Calculated properties

monoclinic Sc2Te2ClBr in Cm, #8 | rVV10 (remark: without LO-TO splitting) | highest zone-center phonon frequency 314 cm-1
rhombohedral FeAu in R-3m, #166 | HSE06 (remark: doubtful: it includes the strain energy of another functional's geometry) | formation energy 0.09 eV/atom
As5P, sheet, under an in-plane biaxial strain of +3% | PBEsol | calculated band gap 0.27 eV
CdHgSeTe in P4/nmm | PBEsol | volume 25.2 Å³/atom